First-principles data

* CuGa2AsSe2 (space group I-4m2), Se-site Bi (Bi_Se), 1 in 10: r2SCAN+D4 calculated gap between filled and empty levels 0.000 eV
* ZrPdSi (space group Pnma), As substituting for Si, 1 in 8: SevenNet-l3i5 (machine-learned potential) substitution energy -0.1 eV
* Cd2Zn3S3Se2 (space group Cm), neutral Cd vacancy (next to 1 S and 3 Se), 30-atom cell: r2SCAN+rVV10 (remark: doubtful: the moment doesn't fit the electron count, so bands are partly filled on this k-mesh) net spin moment of the cell 0.898 μB, largest spin moment on one atom 0.115 μB
* CsNa2H2F (space group Immm), (010) surface, 9.2 Å film: HSE calculated band gap 3.9 eV
* Ga6SbAs5 (space group P31m), (10-10) surface, 18.2 Å film: DFT-LDA ionization energy 4.9 eV
* BeCdSSe (space group P3m1): GGA-PBEsol volume 20 Å³ per atom
* alpha-MoB2 (space group P6/mmm): PBEsol+DMFT largest lasting moment of a d shell in the paramagnet 0.143 μB, largest instantaneous moment of a d shell 1.744 μB
* Mn3Cr8Si5 (space group Pm-3m): MACE-MPA-0 (machine-learned potential) formation energy -0.2 eV per atom